1. amorphous In-Ga-Zn oxide (In:Ga:Zn = 2:1:3), O atom (bonded to 1 In, 1 Ga and 2 Zn; 3.76 Å from the defect) at interstitial H (charge -1; as a hydroxyl; nearest metals Zn at 2.4 Å, Zn at 2.6 Å, In at 2.7 Å, In at 2.7 Å and Zn at 2.8 Å): HSE06 on r2SCAN geometries (remark: such values missed their lab check; a learned potential made the glass; it may ionize in a larger cell; metals trap two of the electrons, and in HSE06 such forms are almost never as stable as charge +1; includes a lasting rearrangement of the glass) ¹⁷O quadrupole coupling C_Q (eQV_zz/h) -2.63 MHz
2. a-InGaZnO4 model prepared by cooling at 270 K/ps, Zn atom (neighbours O at 1.97, 1.99 and 2.07 Å; H at 1.63 Å; nearest metal Zn at 2.91 Å; 1.63 Å from the defect) at an O vacancy holding two H (charge +2; as one H on metal and a hydroxyl; the missing O was bonded to 2 In and 2 Zn; nearest metals Zn at 1.7 Å, Zn at 1.9 Å, In at 2.9 Å, In at 3.4 Å and Ga at 3.5 Å): HSE06 ΔSCF on r2SCAN geometries (remark: not checked against measurements; a learned potential made the glass; includes a lasting rearrangement of the glass; without the cell's charged background, about 0.2 eV higher per unit of positive charge) Zn 2p core-level binding energy shift relative to the Zn average in the defect-free film 0.30 eV
3. (101)-oriented α-cristobalite SiO2 with a single-silanol surface concentration of 4.9 × 10¹⁴ cm⁻², N atom (in Br2H2HfN; bonded to 2 H and Hf; accepting an H bond from O) of the adsorbed product of the step O-HfBr3* + NH3 → O-HfBr2(NH2)* + HBr (earlier: HfBr4 binds at O-H and loses Br as HBr), at a coverage of 0.61/nm²: r2SCAN on r2SCAN+rVV10 geometries (remark: the product may have lower forms) atoms-in-molecules (AIM) charge on N in the ground state -1.41 e, Q_Bader of N (final state, incl. core-hole charge) -1.30 e, number of electrons gained by the adsorbate on core-hole formation from Bader analysis, which overestimates the charge transfer 0.16
4. glassy In2O3, O atom (bonded to 3 In at 2.12 to 2.26 Å), no defects, quench #3: DFT (r2SCAN) (remark: such values missed their lab check; a learned potential made the glass; the sign means little, as η is near 1) ¹⁷O quadrupole coupling C_Q (eQV_zz/h) 1.69 MHz, η (EFG) 0.97
5. HfO2:Sc (Pca2₁, 12.5% cation-site substitution, 3.12% of O sites vacant for charge balance), (111) growth plane, -2% biaxial strain, disorder represented by a single quasi-random Hf28Sc4O62 supercell: r2SCAN+rVV10 (remark: not checked against measurements) unit-cell parameter a 5.157 angstrom, b lattice parameter 5.002 angstrom, c lattice parameter 5.041 angstrom
6. isolated system of one neutral copper atom and one neutral rubidium atom, lowest state identified, atoms colliding head-on, vs. initial relative kinetic energy: scalar-relativistic ωB97M-V (remark: not checked against measurements) r_min at 1000 eV 0.594 angstrom, r_min at 3000 eV 0.4131 angstrom
7. substitutional tantalum impurity on a host site 2.3 Å below the stepped (10-15) face of ruthenium: RPBE on rescaled rev-vdW-DF2 geometries (remark: the same calculation in rev-vdW-DF2 missed its lab check on pure metals) substitution energy of Ta for Ru relative to bulk Ta and bulk Ru -1.15 eV, segregation energy relative to the equivalent site 3.9 Å below the surface (negative if this site is favored) -0.27 eV
8. gas-phase reaction AlH2(nPr) → AlH2 + nPr: PBE0-D3(BJ) d(Al-C) to the leaving ligand in the reactant 1.959 angstrom, overall Wiberg-Mayer bond order between the leaving ligand and the rest of the complex 0.84, relaxed force constant of the breaking bond 220 N/m, Q_Bader(L), L = leaving ligand, reactant geometry -0.74 e, De (frozen fragment geometries) 359 kJ/mol
9. gaseous HfCl(OH)3, name: chlorotrihydroxohafnium: ωB97X-D3(BJ) r(Hf-Cl) 2.376 angstrom, hafnium–oxygen distance (centre to ligand) 1.919 angstrom, angle Cl-Hf-O 109 degrees, O–Hf–O interatomic angle 110 degrees
10. 4H-SiC in #186, Ti-C pair (Ti_{Si}–C_{i}), 4H polytype, charge -2, Cs symmetry, local vibrational mode: the highest of 2, mainly a stretch of C-C: HSE06 at r2SCAN's lattice wave number within the harmonic approximation 1365 cm^-1
11. unsupported (111) nanosheet comprising 4 cationic layers of orthorhombic Pca21-Hf0.5Zr0.5O2, P along c, Hf and Zr ordered on alternate planes, F⁻ adsorption on the positive side and F-for-O substitution on the negative side, 1 of each per 45 Å²: r2SCAN+rVV10 (remark: not checked against measurements) average bond length d_avg of O coordinated to 4 metal atoms at the surface with positive polarization charge 2.18 angstrom, mean net Bader charge of O coordinated to 4 metal atoms at the positive polar face -1.35 e
12. monoclinic HfO2(-111) hydroxylated to 2.3 bridged and 2.3 terminal OH groups/nm², Hf atom (in C9H24HfN3O3; bonded to 3 N, and to 2 O of the surface) of the adsorbed product of the step O-Hf(NEtMe)3* + O3 → O-Hf(NEtMe)2(NMeCHMe-OOOH)* (earlier: Hf(NEtMe)4 binds at O-H and loses NEtMe as HNEtMe), at a coverage of 0.76/nm²: HSE06 ΔSCF on r2SCAN+rVV10 geometries (remark: not checked against measurements; the product may have lower forms; less sure for a transition metal in a compound) chemical shift of the Hf 4f7/2 binding energy relative to hafnium bonded to 4 nitrogen atoms in gaseous tetrakis(ethylmethylamido)hafnium 0.69 eV
13. Hf0.5Zr0.5O2:Gd (Pca2₁, 6.25% cation-site substitution, 1.56% of O sites vacant for charge balance), (001) film, +3% biaxial strain, Hf15Zr15Gd2O63 SQS cell, single domain, axis 1 = long axis, axis 3 ∥ P (fluorite reference): DFT (PBEsol) (remark: not checked against measurements) clamped-film piezoelectric coefficient d33,f along the film normal -8.34 pm/V
14. hcp Os (10-14)[1-210] symmetric tilt grain boundary: RPBE (remark: the same calculation in r2SCAN missed its lab check) grain boundary energy per unit area 2.050 J m-2
15. TiN (100), bare, bis(ethylcyclopentadienyl)ruthenium adsorbed on a full inhibitor layer of isopropanol (bound by iPrOH → C3H7O* + ½ H2; 5.0 per nm²), less one molecule per cell,, lateral cell area: 1.78 nm²: rev-vdW-DF2//r2SCAN+rVV10 (remark: not checked against measurements) molecular adsorption energy, E(surface + molecule) − E(surface) − E(molecule) -0.68 eV
16. Er-doped rutile TiO2 with 2 Er replacing Ti and 1 O vacancy per 8 formula units, lowest-energy configuration found, zero stress, space group Imm2, ideal rutile axes a ≤ b: PBEsol on r2SCAN+rVV10 geometries (remark: this method missed its lab check) aa component of the electronic dielectric tensor 5.40, high-frequency dielectric constant along b 5.40, high-frequency dielectric constant along c 5.96